DFT results

Hf3Zr3In [P6_3/m] was studied in MS1, where its D(E) averaged from about 0.4 eV below to about 0.4 eV above EF equals 1.005 states/eV per atom.

The point defect B_{i}^× in ScPd14Zn [P4/mmm] (calculated in a cell of 32 atoms) was studied in optB88-vdW, where its D(E) averaged from about 0.4 eV below to about 0.4 eV above EF equals 0.952 states/eV per atom.

Within r²SCAN, a neutral C vacancy in RbAmCO5 [P63/mmc] (48-atom cell) (remark: doubtful) is found to have a D(E) averaged from about 0.4 eV below to about 0.4 eV above EF of 0.191 states/eV per atom and a spin polarisation near the Fermi level of 89.18 %.

Within HSE, the point defect Ag_{Au} in La2Ni4AuSb3 [P-4m2] (1/4 substitution) is found to have a D(E) averaged from about 0.4 eV below to about 0.4 eV above EF of 0.350 states/eV per atom.